The 12 non-hydroxyl O atoms (those within 4 Å of the defect) at interstitial H (charge +1; as a hydroxyl; nearest metals Zn at 2.3 Å, In at 2.6 Å, In at 2.6 Å, Zn at 2.6 Å and In at 3.0 Å) in amorphous In-Ga-Zn-O (In:Ga:Zn = 4:2:3) was studied in DFT-r2SCAN (remark: not checked against measurements; a learned potential made the glass; the structure isn't a minimum in HSE06; includes a lasting rearrangement of the glass; without the cell's charged background, about 0.2 eV higher per unit of positive charge), where its initial-state contribution to the mean oxygen 1s binding-energy shift from the same atoms in the absence of the defect equals -0.03 eV.

HexSH adsorbed on amorphous Si3N4 with 4.3 NH2 and 4.3 NH per nm² (coverage 0.86 × 10¹⁴ cm⁻², molecular state) was studied in RPBE-D3//r²SCAN+rVV10 (remark: not checked against measurements; one small patch, and a learned potential made the glass; the surface is metastable, as it has a lower form), where its adsorption energy, negative when adsorption is favourable equals -0.87 eV.